cubic monocalcium silicate perovskite / DD-r2SCANH / calculated largest energy gap near the Fermi level: 7.556 eV / calculated highest occupied to lowest unoccupied eigenvalue gap: 7.556 eV
SnGeS2Se2 [P21/m, #11] / HSE06 (remark: doubtful) / electron band mass: 0.38 m_0
SrCaTa2N2O4 [Pm, #6] / r²SCAN / average volume per atom: 13 Å^3/atom
Zr2TiNbN4 [P4mm] / r²SCAN / cell length a: 3.163 angstrom / unit-cell parameter c: 8.937 angstrom
Mn2Ni5Ge [Pbam], Co substituting for Ni (site 3 of 3), 1 in 20 / r²SCAN / substitution energy: 0.3 eV
NbPd3 [P63/mmc] / GGA-PBEsol / formation enthalpy: -0.4 eV per atom
BaAgSn [P4/nmm], (100) surface, 7.3 Å film / BEEF-vdW (remark: doubtful) / density of states within about 0.2 eV of the Fermi energy: 0.893 states/eV per atom
BaZnIn3 intermetallic [I4mm, #107], Hg at the Zn position, 1 in 5 / HISS / density of states within about 0.4 eV of the Fermi energy: 0.290 states/eV per atom